Calculated properties

Q: What does r²SCAN give for BaPtO₃ (barium platinate) [Cmcm]?
A: The calculated band gap is 1.05 eV.